DFT results

| crystal | symmetry | system | functional | remark | result |
|---|---|---|---|---|---|
| Cd4Hg2S5Se | P3m1, No. 156 | H_i (q = 0), 36-atom cell, from the pure elements | LDA | doubtful: it includes the strain energy of another functional's geometry | formation energy E_f 0.8 eV |
| Ca2VO4 | - | slab cut parallel to the (010) plane, about 14 Å thick (on the ordered crystal's own axes), with Pb for the outermost Ca | HSE12s | - | magnetic moment 0.1 μB per atom |
| rutile VO2 | P42/mnm, No. 136 | - | LAK | - | DOS near EF (about ±0.4 eV) 0.434 states/eV per atom; spin polarization ratio near the Fermi energy 99.87 %; maximum atom-resolved spin moment 1.122 μ_B |
| PbMn2O6 | P-31m | (11-20) surface, 4.9 Å film | HSE | not the ground state; doubtful: it includes the strain energy of another functional's geometry | surface energy per unit area 1.4 J m⁻² |
| Co3Si | Cmcm, No. 63 | (010)-oriented surface, 11.0 Å film | HSE | doubtful: the cells may be in different spin or electronic states, so their differences needn't come from the stated change | DOS near EF (about ±0.2 eV) 0.166 states/eV per atom; spin polarization ratio near the Fermi energy 38.75 %; maximum atom-resolved spin moment 1.875 μ_B |
| Ta5Co | C2/m, No. 12 | (100)-oriented surface, 14.4 Å film | HSE | doubtful: it includes the strain energy of another functional's geometry | surface energy per unit area 3.2 J m⁻² |
| MnNbO4 | I-4m2, No. 119 | (100)-oriented surface, 5.8 Å film | PET-OMat-S (machine-learned potential) | - | surface energy per unit area 0.5 J m⁻² |
| LaTiSb2 | P4/nmm | (100) surface, 12.7 Å film | r2SCAN+SOC | - | DOS near EF (about ±0.2 eV) 0.919 states/eV per atom |
| Sc8Ta | I4/mmm, No. 139 | (001)-oriented surface, 4.5 Å film | r2SCAN+SOC | - | WF 3.0 eV |
| SrPdSb | P-6m2, No. 187 | (11-20)-oriented surface, 9.1 Å film | r2SCAN+D3(BJ)-ATM+SOC | doubtful: it includes the strain energy of another functional's geometry | surface energy per unit area 1.1 J m⁻² |
| K3Rb2AuO2Te | P-4m2, No. 115 | - | GGA-PBEsol | doubtful | hole conductivity effective mass (directional harmonic mean) 1.853 m_0 |
| Ga4Al2PSb3As2 | P1 | - | HSE | - | volume 25 Å3/atom |